{"formula": "gaseous Ru(Me-amd)2(CO)2⁺", "case": "doublet, cation of: dicarbonylbis(N,N'-dimethylacetamidinato)ruthenium", "xc": "ωB97X-D3(BJ)", "lowest Hirshfeld spin population on one N,N'-dimethylacetamidinato ligand": 0.01, "highest Hirshfeld spin population on one N,N'-dimethylacetamidinato ligand": 0.72, "lowest Hirshfeld spin population on one carbonyl ligand": 0.00, "highest Hirshfeld spin population on one carbonyl ligand": 0.02}